Computed values

gas-phase reaction Al(CH3CH(CH2)CH3)F2 → AlHF2 + CH3C(CH2)CH3 by CCSD(T)//PBE0-D3(BJ) (remark: not checked against measurements) -> reaction enthalpy at 298 K 106.9 kJ/mol
the gas-phase reaction Al(CH3)I2 → AlI2 + CH3 by ωB97M-V//PBE0-D3(BJ) (remark: not checked against measurements) -> reaction enthalpy at 298 K 340.2 kJ/mol
the gas-phase ligand exchange RhCl3 + AlH(CH3)2 → RhHCl2 + Al(CH3)2Cl by ωB97M-V//ωB97X-D3(BJ) (remark: not checked against measurements; a ground state's spin is unsure) -> reaction enthalpy at 298 K -195.6 kJ/mol, Gibbs energy of reaction at 100 °C and 1 bar -201.9 kJ/mol, Gibbs energy of reaction at 200 °C and 1 bar -203.6 kJ/mol, Gibbs energy of reaction at 300 °C and 1 bar -205.4 kJ/mol, Gibbs energy of reaction at 400 °C and 1 bar -207.2 kJ/mol
gas-phase reaction SiCl(CH3)3 + SiH(NH2)3 → SiH(CH3)3 + SiCl(NH2)3, second reactant: a molecular model of a hydride on nitride; surface modeled: silicon nitride by CCSD(T)//ωB97X-D3(BJ) (remark: not checked against measurements) -> reaction enthalpy at 298 K -1.6 kJ/mol
gas-phase reaction Al(CH2CHCH2)(N(CH3)2)2 → Al(CH2CHCH)(N(CH3)2) + HN(CH3)2 by RPBE//PBE0-D3(BJ) (remark: not checked against measurements) -> reaction enthalpy at 298 K 127.2 kJ/mol
gas-phase reaction cyclo[C(CH3)CH2CH2CH2CH2CH] → cyclo[C(CH3)CHCH2CH2CHCH] + H2 by optB88-vdW//PBE0-D3(BJ) (remark: not checked against measurements) -> reaction enthalpy at 298 K 97.6 kJ/mol
gas-phase reaction MoOF3 → MoF3 + O by r²SCAN-D4//PBE0-D3(BJ) (remark: not checked against measurements) -> reaction enthalpy at 298 K 609.2 kJ/mol
gas-phase reaction WEt6 → WHEt5 + C2H4 by PBE0-D3(BJ) (remark: not checked against measurements) -> reaction enthalpy at 298 K 71.7 kJ/mol, reaction entropy at 298 K and 1 bar 180 J/(mol K)
the gas-phase reaction SiBrI3 → SiI3 + Br by rev-vdW-DF2//PBE0-D3(BJ) (remark: not checked against measurements) -> reaction enthalpy at 298 K 325.7 kJ/mol
the gas-phase reaction SiCl3(CH2CH2CH3) + Si(OH)3(Si(OH)3) → Si(OH)3(SiCl2(CH2CH2CH3)) + SiCl(OH)3, second reactant: a molecular model of an oxygen vacancy, which is an Si-Si bond; surface modeled: silica by r²SCAN-D4//ωB97X-D3(BJ) (remark: not checked against measurements) -> reaction enthalpy at 298 K -18.1 kJ/mol
gas-phase reaction Si(NMe2)3(NEt2) → SiH(NMe2)3 + EtN=CHMe by ωB97M(2)//PBE0-D3(BJ) (remark: not checked against measurements) -> reaction enthalpy at 298 K 142.4 kJ/mol
gas-phase reaction HfCpCl3 + HOSiH2OSiH2OH → Hf(OSiH2OSiH2OH)Cl3 + CpH, second reactant: a molecular model of a pair of neighbouring silanols; surface modeled: silica by r²SCAN-D4//ωB97X-D3(BJ) (remark: not checked against measurements; the new group bends back onto the metal, which a surface may not allow) -> reaction enthalpy at 298 K -39.9 kJ/mol
gas-phase reaction AlH2(CF3) → AlH + CHF3 by ωB97M-V//PBE0-D3(BJ) (remark: not checked against measurements) -> reaction enthalpy at 298 K 90.5 kJ/mol, Gibbs energy of reaction at 298 K and 1 bar 57 kJ/mol, Gibbs energy of reaction at 500 K and 1 bar 34 kJ/mol, Gibbs energy of reaction at 700 K and 1 bar 12 kJ/mol
gas-phase reaction SeI2 + H2O → SeI(OH) + HI by ωB97M(2)//PBE0-D3(BJ) (remark: not checked against measurements) -> reaction enthalpy at 298 K 94.7 kJ/mol
gas-phase reaction SbH2(NCO) → SbH + HNCO by CCSD(T)//PBE0-D3(BJ) (remark: not checked against measurements) -> reaction enthalpy at 298 K 103.6 kJ/mol
gas-phase reaction Bi(NMe2)3 + HF → BiF(NMe2)2 + HNMe2 by ωB97M(2)//PBE0-D3(BJ) (remark: not checked against measurements) -> reaction enthalpy at 298 K -66.3 kJ/mol
the gas-phase reaction SiH2Cl2 → SiHCl2 + H by ωB97M-V//PBE0-D3(BJ) (remark: not checked against measurements) -> reaction enthalpy at 298 K 385.5 kJ/mol
gas-phase ligand exchange IrCp(CO)2 + Al(CH3)3 → Ir(CH3)(CO)2 + Al(CH3)2Cp by r²SCAN-D4//ωB97X-D3(BJ) (remark: not checked against measurements) -> reaction enthalpy at 298 K 153.5 kJ/mol
gas-phase reaction SiCl3F → SiCl2F + Cl by ωB97M(2)//PBE0-D3(BJ) -> reaction enthalpy at 298 K 470.2 kJ/mol
gas-phase reaction HfI4 + Si(OH)3(Si(OH)3) → Hf(Si(OH)3)I3 + SiI(OH)3, second reactant: a molecular model of an oxygen vacancy, which is an Si-Si bond; surface modeled: silica by r²SCAN-D4//ωB97X-D3(BJ) (remark: not checked against measurements; the pair has a much lower bound form, so the molecule may stay on the site instead; the new group bends back onto the metal, which a surface may not allow) -> reaction enthalpy at 298 K 86.3 kJ/mol
gas-phase reaction CF3CHO → CF3CO + H by RPBE//PBE0-D3(BJ) (remark: not checked against measurements) -> reaction enthalpy at 298 K 356.0 kJ/mol
gas-phase reaction Ti(N(CH3)2)4 + cyclo[NHSiH2NHSiH2] → Ti(cyclo[NSiH2NHSiH2])(N(CH3)2)3 + HN(CH3)2, second reactant: a molecular model of a silazane ring of two Si; surface modeled: silicon nitride by PW6B95-D3(BJ)//ωB97X-D3(BJ) (remark: not checked against measurements; a structure keeps a stray imaginary mode) -> reaction enthalpy at 298 K -30.4 kJ/mol
gas-phase reaction Mn(hfac)2 + H2O → Mn(OH)(hfac) + Hhfac, hfac: hexafluoroacetylacetonato by ωB97M(2)//PBE0-D3(BJ) (remark: not checked against measurements) -> reaction enthalpy at 298 K 124.7 kJ/mol
the gas-phase reaction Sc(NMe2)3 + NH3 → Sc(NH2)(NMe2)2 + HNMe2 by r²SCAN-D4//PBE0-D3(BJ) (remark: not checked against measurements) -> reaction enthalpy at 298 K -0.6 kJ/mol
the gas-phase protolysis WOCl4 + (CH3)2NNH2 → WO(CH3N(CH3)NH)Cl3 + HCl by PW6B95-D3(BJ)//ωB97X-D3(BJ) (remark: the same calculation in ωB97M-V missed its lab check on transition metals' reaction enthalpies) -> reaction enthalpy at 298 K -41.0 kJ/mol
gas-phase reaction AlH2(EtCp) → AlH2(CH3) + cyclo[C(CH2)CHCHCHCH] by r²SCAN-D4//PBE0-D3(BJ) (remark: not checked against measurements) -> reaction enthalpy at 298 K 164.5 kJ/mol
gas-phase reaction Pt(acac)2 → Pt(acac)(CH3) + CH3C(O)CHCO, acac: acetylacetonate by CCSD(T)//PBE0-D3(BJ) (remark: not checked against measurements) -> reaction enthalpy at 298 K 309.3 kJ/mol
the gas-phase reaction CHF3 → CHF2 + F by CCSD(T)//PBE0-D3(BJ) (remark: not checked against measurements) -> reaction enthalpy at 298 K 527.9 kJ/mol
ligand redistribution Ga(CH3)3(g) + SiH(CH3)3(g) → GaH(CH3)2(g) + Si(CH3)4(g) by PBE0-D3(BJ)//ωB97X-D3(BJ) (remark: not checked against measurements) -> reaction enthalpy at 298 K -14.4 kJ/mol
gas-phase reaction SiCl(CH3)3 → SiCl(CH3)2 + CH3 by r²SCAN-D4//PBE0-D3(BJ) (remark: not checked against measurements) -> reaction enthalpy at 298 K 358.8 kJ/mol
addition channel of the gas-phase WO2Cl2 + BCl3 reaction leading to WO(BCl2O)Cl3 by PBE0-D3(BJ)//ωB97X-D3(BJ) (remark: not checked against measurements) -> reaction enthalpy at 298 K -88.2 kJ/mol
gas-phase reaction Rh(EtCp)(cod) + NH3 → Rh(NH2)(cod) + EtCpH, cod: 1,5-cyclooctadiene by ωB97M-V//PBE0-D3(BJ) (remark: not checked against measurements) -> reaction enthalpy at 298 K 216.2 kJ/mol, Gibbs energy of reaction at 298 K and 1 bar 200 kJ/mol, Gibbs energy of reaction at 500 K and 1 bar 188 kJ/mol, Gibbs energy of reaction at 700 K and 1 bar 175 kJ/mol